At the DFT-PBEsol level, NaAgCdSiTe₄ (I4̄) (remark: without LO-TO splitting) shows a top zone-centre optical mode of 346 1/cm.
At the PET-OMat-S (machine-learned potential) level, hexagonal Mn₃Ge (P6₃/mmc) (+0.8% biaxial strain in the (0001) plane) (remark: without LO-TO splitting) shows a top zone-centre optical mode of 290 1/cm.
According to DFT-PBEsol, ordered Cd₀.₄Zn₀.₆Se₀.₆Te₀.₄ (R3m) (remark: without LO-TO splitting) has a top zone-centre optical mode of 227 1/cm.
At the PET-OMat-S (machine-learned potential) level, IrPdCuGa (F4̄3m) (at 10 GPa) (remark: without LO-TO splitting) shows a top zone-centre optical mode of 229 1/cm.
At the DFT-HSE06 level, Ta₂W₂Ir (I4/mmm) (remark: without LO-TO splitting) shows a top zone-centre optical mode of 207 1/cm.
At the DFT (LDA) level, AgIn₂AsS₂ (I4̄m2) (at 2 GPa) (remark: without LO-TO splitting) shows a top zone-centre optical mode of 311 1/cm.
According to DFT-PBEsol, AgInAu₂ (Pmm2) (remark: without LO-TO splitting) has a top zone-centre optical mode of 155 1/cm.
According to DFT-HSE06, Au₂ZnSiSe₄ (I4̄) (remark: without LO-TO splitting) has a top zone-centre optical mode of 391 1/cm.
At the rev-vdW-DF2 level, TiSi (P4/mmm) (on the lattice of TiAl) (remark: without LO-TO splitting) shows a top zone-centre optical mode of 268 1/cm.
At the PET-MAD-S 1.6 (machine-learned potential) level, ordered K₀.₅Li₂.₅H₂At (C222) (remark: without LO-TO splitting) shows a top zone-centre optical mode of 926 1/cm.
According to DFT-HSE06, Co₄HfNbSi₄ (Cmmm) (remark: without LO-TO splitting) has a top zone-centre optical mode of 543 1/cm.
At the MACE-MPA-0 (machine-learned potential) level, Pd3Ga (Pm-3m) (remark: without LO-TO splitting) shows a top zone-centre optical mode of 199 1/cm.